First-principles data

crystal	symmetry	case	functional	remark	result
H-covered Ge(111) with one adatom bound to each topmost Ge	-	etch step (*Ge)SiH2(OH) + H2O(g) → *GeH + SiH2(OH)2(g) (H2O breaking the last Si-Ge back bond), lateral cell size: 1.25 nm²	transition-state theory on HSE06-D3(BJ)//r2SCAN+rVV10 with a ωB97M-V cluster correction	r2SCAN+rVV10 missed its lab check on barriers	log10 of the rate of crossing the barrier in s⁻¹ (from the gas at 1 Torr, per free site, 25 °C) -13.9; log10 of the rate of crossing the barrier in s⁻¹ (from the gas at 1 Torr, per free site, 250 °C) -7.0; log10 of the rate of crossing the barrier in s⁻¹ (from the gas at 1 Torr, per free site, 600 °C) -3.2; log10 of the rate constant of crossing the barrier in s⁻¹ (from the adsorbed state, 25 °C) -9.5; log10 of the rate constant of crossing the barrier in s⁻¹ (from the adsorbed state, 250 °C) -0.7; log10 of the rate constant of crossing the barrier in s⁻¹ (from the adsorbed state, 600 °C) 4.0
strontium and zirconium co-doped GaN, hexagonal BN-like polymorph with planarity enforced, 4.17% and 4.17% of cation sites respectively	-	no applied stress, one SQS realization with cell contents Ga<sub>44</sub>Sr<sub>2</sub>Zr<sub>2</sub>N<sub>48</sub>	HSE06 on r2SCAN+rVV10 geometries	not checked against measurements	highest filled level relative to the wurtzite phase's (aligned at the anions) 0.32 eV; lowest empty level relative to the wurtzite phase's (aligned at the anions) -0.05 eV
CH<sub>3</sub>CH<sub>2</sub>I on Ir(111) at an initial Cp coverage of 1.9 nm⁻²	-	periodic surface cell of 1.61 square nanometres	r2SCAN+rVV10//rev-vdW-DF2	the same calculation in rev-vdW-DF2 missed its lab check on clean surfaces; the layer has a lower arrangement that the search missed; the clean surface's cell may differ in width	change in adsorption energy from the clean surface (positive if weaker) 0.29 eV
free-standing (010) slab of polar orthorhombic (Pca21) HfO<sub>2</sub> with 6 cation layers	-	polar axis c, 2×1 cell, bare, doped with 2 N for O and 1 O vacancy per 53 Å² cell, dopants in the second cation layer at the face with the higher vacuum level before doping	r2SCAN on r2SCAN+rVV10 geometries	the same calculation in r2SCAN+rVV10 missed its lab check; the doped film is only metastable with the dopants in the middle; includes a rearrangement of a face with the dopants in the middle	segregation energy from the film's middle (negative if favorable) -0.127 eV per N
a shorted capacitor of wurtzite Al0.67Sc0.33N (0001) between Pt(111) electrodes	-	8 cation planes thick, ordered alloy with zigzag chains of the rarer cation, fcc Pt strained to fit the film, abrupt single-domain model, polarized from bottom to top, with one added N atom in the layer of cation plane 6 from the bottom, one per 55 Å², neutral cell	PBEsol with a finer k-mesh on r2SCAN+rVV10 geometries	not checked against measurements	formation energy of the added N (relative to N2 at 0 K, uncorrected) 2.77 eV
diffusion of N along the fcc Ag Σ5 (210)[001] symmetric tilt GB	-	-	r2SCAN meta-GGA	this method missed its lab check	segregation energy from its most stable site in bulk Ag (negative if bound) -0.42 eV
zincblende GeSi	F-43m, No. 216	substitutional Ag impurity at the Si site, an ordered alloy, charge 0, spin 1/2, about Cs symmetry, nucleus: Ge with 3 Si at 2.36 to 2.38 Å and 1 Ag at 2.47 Å, 4.09 Å from the atom with the most spin	DD-PBE0 on HSE06 geometries	not the lowest state that a search found; not HSE06's ground state; may be spin-contaminated; sensitive to the k-mesh; rough, as it's sensitive to the k-mesh; the isotropic part lacks core polarization	isotropic ⁷³Ge hyperfine coupling a -24.5 MHz; axial ⁷³Ge hyperfine coupling b (A∥ = a + 2b) -5.94 MHz
alpha-Bi<sub>2</sub>Te<sub>3</sub>	-	substitutional Ti impurity at the Bi site	r2SCAN+rVV10	-	unpaired electrons (charge +1) 0.0; unpaired electrons (charge 0) 1; local moment on the Ti atom (charge 0, in its PAW sphere) 0.94 μB